Calculated properties

* first transition state for cleavage of the Si–O bond in the SiO2 cluster model Si(OH)3-OSiH3 by H2F3⁻ in aqueous solution, 3 further explicit waters, etchant at 1 mol/L, associative path; at this point: Si-F forms and H transfer: B3LYP-D4/C-PCM internuclear distance of the scissile Si–O bond to the leaving group 1.633 Å, magnitude of the imaginary vibrational frequency 154 cm⁻¹, length of the forming Si–F bond 2.193 Å, ∠(incoming group···central atom–leaving group) 83 degrees
* third transition state in the aqueous cleavage of the Si-O bond of Si(CH2SiH3)(OH)2-OSiH3 (a cluster model of a low-k film or a silane's monolayer) by H3PO4, 3 further explicit waters, etchant at 1 mol/L, associative path; at this point: Si-O breaks and 2 H transfers: B3LYP-D4/C-PCM internuclear distance of the scissile Si–O bond to the leaving group 2.032 Å, magnitude of the imaginary vibrational frequency 686 cm⁻¹
* the second intermediate in the aqueous cleavage of the Si-O bond of SiF3-OGe(OH)3 (a cluster model of SiGe's oxide) by HF, 3 further explicit waters, etchant at 1 mol/L, associative path; at this point: adduct: B3LYP-D4/C-PCM internuclear distance of the scissile Si–O bond to the leaving group 1.800 Å
* first transition state along the NH3-mediated Si–O hydrolysis pathway of an aqueous SiF3-OSi(OH)3 cluster representing SiO2, 3 further explicit waters, etchant at 1 mol/L, associative path; at this point: Si-O forms: B3LYP-D4/C-PCM internuclear distance of the scissile Si–O bond to the leaving group 1.580 Å, magnitude of the imaginary vibrational frequency 55 cm⁻¹, length of the forming Si–O bond 2.612 Å, ∠(incoming group···central atom–leaving group) 82 degrees
* intermediate in the aqueous cleavage of the Si-O bond of Si(CH(CH3)2)(OH)2-OSiH3 (a cluster model of a low-k film or a silane's monolayer) by water, 3 further explicit waters, in pure water, associative path; at this point: adduct: B3LYP-D4/C-PCM internuclear distance of the scissile Si–O bond to the leaving group 1.772 Å
* transition state in the aqueous cleavage of the Si-O bond of Si(CH3)3-OSi(OH)3 (a cluster model of a silylated oxide or low-k film) by water, 3 further explicit waters, in pure water, direct path with no adduct; at this point: Si-O forms, Si-O breaks and 3 H transfers: B3LYP-D4/C-PCM internuclear distance of the scissile Si–O bond to the leaving group 1.892 Å, magnitude of the imaginary vibrational frequency 76 cm⁻¹, length of the forming Si–O bond 2.450 Å, ∠(incoming group···central atom–leaving group) 176 degrees
* TS3 structure on the aqueous-phase pathway for Si–O scission of Si(OH)F2-OSiH3 (a molecular model of SiO2) by the HF2⁻ anion, 2 further explicit waters, etchant at 1 mol/L, associative path; at this point: 3 H transfers: B3LYP-D4/C-PCM internuclear distance of the scissile Si–O bond to the leaving group 1.792 Å, magnitude of the imaginary vibrational frequency 446 cm⁻¹
* the third intermediate in the aqueous cleavage of the Si-O bond of SiF3-OB(OH)2 (a cluster model of borosilicate glass) by H3PO4, 3 further explicit waters, etchant at 1 mol/L, associative path; at this point: adduct: B3LYP-D4/C-PCM internuclear distance of the scissile Si–O bond to the leaving group 1.917 Å
* second transition state in the aqueous cleavage of the Si-O bond of Si(OSi(OH)3)F2-OSi(OH)3 (a cluster model of SiO2) by HF, 3 further explicit waters, etchant at 1 mol/L, associative path; at this point: H transfer: B3LYP-D4/C-PCM internuclear distance of the scissile Si–O bond to the leaving group 1.852 Å, magnitude of the imaginary vibrational frequency 388 cm⁻¹
* the second transition state in the aqueous cleavage of the Si-O bond of Si(CH=CH2)(OH)2-OSiH3 (a cluster model of a low-k film or a silane's monolayer) by OH⁻, 3 further explicit waters, etchant at 1 mol/L, associative path; at this point: Si-O breaks: B3LYP-D4/C-PCM internuclear distance of the scissile Si–O bond to the leaving group 2.295 Å, magnitude of the imaginary vibrational frequency 182 cm⁻¹
* Si(OH)3–OSiH3 molecule in water, initial state, bond at the dash not yet attacked: B3LYP-D4/C-PCM internuclear distance of the scissile Si–O bond to the leaving group 1.618 Å
* third transition state in the aqueous cleavage of the Si-O bond of SiF3-OSiF3 (a cluster model of SiO2) by F⁻, 3 further explicit waters, etchant at 1 mol/L, associative path; at this point: Si-O breaks and 3 H transfers: B3LYP-D4/C-PCM internuclear distance of the scissile Si–O bond to the leaving group 2.036 Å, magnitude of the imaginary vibrational frequency 224 cm⁻¹
* second transition state in the aqueous cleavage of the Si-O bond of Si(OH)3-OHf(OH)3 (a cluster model of a silicate of Hf) by water (helped by H3PO4), 3 further explicit waters, etchant at 1 mol/L, associative path; at this point: H transfer: B3LYP-D4/C-PCM internuclear distance of the scissile Si–O bond to the leaving group 1.695 Å, magnitude of the imaginary vibrational frequency 797 cm⁻¹
* second transition state in the aqueous cleavage of the Si-O bond of Si(OCH3)2(CH=CH2)-OCH3 by acid hydrolysis with H3O⁺, 3 further explicit waters, etchant at 1 mol/L, associative path; at this point: Si-O breaks and H transfer: B3LYP-D4/C-PCM internuclear distance of the scissile Si–O bond to the leaving group 2.326 Å, magnitude of the imaginary vibrational frequency 90 cm⁻¹
* the gas-phase reaction Si(CH3)3(OCH3) + cyclo[OSiH2OSiH2OSiH2OSiH2] → Si(CH3)3(OSiH2OSiH2OSiH2OSiH2OCH3), second reactant: a molecular model of a siloxane ring of four Si; surface modeled: silica: ωB97X-D3(BJ) silicon–oxygen distance across the broken bond in the product 4.52 Å, Mayer bond order of the broken Si-O bond in the product 0.00, Si-O distance (shorter new bond in the product) 1.65 Å, Si-O Mayer bond order (shorter new bond in the product) 1.07, Si-O distance (longer new bond in the product) 1.66 Å, Si-O Mayer bond order (longer new bond in the product) 1.01
* second intermediate in the aqueous cleavage of the Si-O bond of Si(OH)2-O in the ring Si(OH)2O(Si(OH)2O)3 (a cluster model of SiO2) by HF2⁻, 3 further explicit waters, etchant at 1 mol/L, associative path; at this point: adduct: B3LYP-D4/C-PCM internuclear distance of the scissile Si–O bond to the leaving group 1.782 Å, Si-F bond length (entering group) 1.773 Å, ∠(new bond, bond to LG) 177 degrees